Task: estimate the PET-OMAD-S (machine-learned potential) result for CuRuMo2 (P4mm) (remark: without LO-TO splitting).
Answer: highest-frequency Γ mode without LO–TO splitting 223 cm-1

Q: What does MACE-MPA-0 (machine-learned potential) give for NiRuCaO6 (P312) (cell parameters taken from BaRuNiO6) (remark: without LO-TO splitting)?
A: The highest-frequency Γ mode without LO–TO splitting is 600 cm-1.